Calculated properties

| formula | symmetry | theory | result | experiment |
|---|---|---|---|---|
| Cl1 F6 I2 Ta1 | No. 15 | rev-vdW-DF2 | net moment 0.00 μB/atom | - |
| Al7 Ni3 | No. 229 | PBEsol, Reuss's bound at 300 K | Reuss bulk modulus at 300 K by PBEsol 117.8 GPa | - |
| CsCl-type IrAl | - | r²SCAN | density 13.54 g/cm³; energy above competing phases -127 meV/atom; states at Fermi level 0.19 per eV per atom | density 13.709 g/cm³ (X-ray) |
| Cu2 Li2 Si2 Y1 | No. 186 | r²SCAN | net moment 0.00 μB/atom | - |
| Cl3 Lu1 Y1 | No. 12 | r2SCAN+rVV10 | net moment 0.00 μB/atom | - |
| PbMgGe2O6 | C2/c | r²SCAN | net moment 0.00 μB/atom | - |
| CsYZnSe3 | Cmcm | DD-r2SCANH with spin-orbit coupling | excess of the least direct gap over the band gap by DD-r2SCANH 0.08 eV | - |
| Ca1 Cd2 | No. 74 | r²SCAN | width of the hyperbolic range of photon energy 0.00 eV; chroma C* 4; lightness L* 86; redness a* -1; yellowness b* 4; least plasma energy over polarisations 4.79 eV | - |
| Li4Ge5O12 | C2/c | r²SCAN | density-of-states mass of the electrons 0.39 mₑ; electron mass in the lightest direction 0.36 mₑ; electron mass in the heaviest direction 0.44 mₑ; electrons' distance to the next band at their edge 1.45 eV; density-of-states mass of the holes 3.92 mₑ; hole mass in the lightest direction 1.93 mₑ | - |
| Br1 N3 Sr2 U1 | No. 187 | HSE06 | theoretical band gap 2.07 eV | - |
| Be1 Ca2 N2 | No. 139 | HSE06 | theoretical least direct gap 2.09 eV; density 2.69 g/cm³; energy above competing phases -21 meV/atom | - |
| SmPaP2 | R-3m | r²SCAN | density 7.94 g/cm³; energy above competing phases 23 meV/atom; states at Fermi level 0.85 per eV per atom | - |
| Pt1 S4 Tl6 Zn4 | No. 156 | r²SCAN | net moment 0.00 μB/atom | - |
| Cl5 Li2 N1 O1 Ru1 | No. 31 | r²SCAN | net moment 0.00 μB/atom | - |
| Ag2 Ca1 I6 Sr1 | No. 148 | r²SCAN | energy of formation -1.22 eV/atom | - |
| Ag2 Ba2 O1 | No. 164 | r²SCAN | volume 27.8 Å³/atom | - |